Simulation summary

Task: estimate the HSE06 on r²SCAN geometries result for a hydroxyl's H at interstitial H (charge -1; with two electrons trapped on metals) in amorphous In-Zn oxide (In:Zn = 1:2) (remark: such values missed their lab check, which had only other elements; a learned potential made the glass; most sites may ionize in a larger cell; most sites include a lasting rearrangement of the glass; most sites are probably less stable than at charge +1).
Answer: magnitude of the ²H NQCC C_Q, 8-site average for O–H groups bound through O to 1 In and 2 Zn 0.253 MHz, mean magnitude of the nuclear quadrupole coupling constant C_Q of ²H over the 3 sites whose O is bonded to 2 Zn 0.252 MHz and mean magnitude of the nuclear quadrupole coupling constant C_Q of ²H over the 7 sites whose O is bonded to 3 Zn 0.263 MHz